r2SCAN meta-GGA predicts that O_i near the SiO2/Si-strained Si0.5Ge0.5(001) interface (depth 3.7 Å in amorphous SiO2 measured from interface 2, bonds to 1 O and 1 Si in the 0 charge state and to 2 Si in the -2 state) (remark: one site in one model; one charge is only metastable; not converged with the cell's size; its depth differs with its charge; the same calculation in HSE06 missed its lab check) has a transition level above valence band of Si0.5Ge0.5 (0/-2) of -0.77 eV and a transition level above valence band of Si0.5Ge0.5 (-1/-2) of -0.71 eV.